α-gallium orthoarsenate by HSE06 hybrid DFT -> net magnetic moment μ 0.00 μB per atom
indium(III) fluoride (R-3c) by r2SCAN meta-GGA -> net magnetic moment μ 0.00 μB per atom